First-principles data

We ran harmonic transition-state theory on r²SCAN+rVV10//rev-vdW-DF2 on the reaction BO* → B* + O* on Ru(0001) (remark: the same calculation in rev-vdW-DF2 missed its lab check on barriers) and found that its log10 of the rate constant of the forward reaction in s⁻¹ at 200 °C is -8.8, its log10 of the rate constant of the forward reaction in s⁻¹ at 300 °C is -5.1, its log10 of the rate constant of the forward reaction in s⁻¹ at 400 °C is -2.6 and its log10 kb (s⁻¹ per site, unit coverages) at 300 °C is -2.0.